Computed values

| compound | symmetry | theory | compression modulus [GPa] | observed |
|---|---|---|---|---|
| cubic magnesium sulfide (MgS) | F-43m | WC | 58 | MgS (Fm-3m): bulk modulus = 78.9 GPa |
| LuTeH | P-6m2 | GGA-PBEsol | 80 | - |
| monoclinic beryllium mercury zinc sulfide (Be2HgZn3S6) | C2 | GGA-PBEsol | 80 | - |
| Mg3HfTiMnN6 | C2 | GGA-PBEsol | 206 | - |
| orthorhombic intermetallic Ta4ReWMn2 | Pmm2 | HSE | 264 | - |
| Mg2Zn3S4Se | Cm | GGA-PBEsol | 66 | - |
| tetragonal rubidium magnesium antimonide (RbMgSb) | P4/nmm | PET-OMAD-S (machine-learned potential) | 21 | - |
| orthorhombic intermetallic Co5Pd3 | Amm2 | SevenNet-0 (machine-learned potential) | 162 | - |
| Ag2SnTe3 | Fdd2 | PET-OMat-S (machine-learned potential) | 35 | - |
| orthorhombic intermetallic Cu8Au | Immm | PET-OMAD-S (machine-learned potential) | 154 | - |
| orthorhombic Cd4Hg2SeSTe4 | C222 | SG4 | 45 | - |
| rhombohedral U2S3OCl4 | R3m | MACE-MPA-0+D3(BJ) (machine-learned potential) | 21 | - |
| triclinic intermetallic Co4PdPt5Ni2 | P1 | SevenNet-l3i5 (machine-learned potential) | 219 | - |
| orthorhombic intermetallic NiPtAl | Pnma | GGA-PBEsol | 207 | - |
| triclinic Mg5Zn7Ge6O24 | P1 | rigid-ion Morse (force field) | 117 | - |
| orthorhombic intermetallic EuCuGa2 | Cmcm | r²SCAN | 62 | - |